Within DFT (r2SCAN), Ti₆C₃N₂ [C2/m] is found to have a density of states within about 0.4 eV of the Fermi level of 0.342 states/eV per atom.

Ba₃MgGe₂ [Ibam] was studied in hybrid DFT (HSE06), where its lattice constant a equals 7.868 Å, its lattice constant b equals 15.37 Å, its lattice constant c equals 7.046 Å, its density equals 4.535 g/cm³, its mean distance to the nearest neighbour equals 3.111 Å and its shortest distance between two atoms equals 2.923 Å.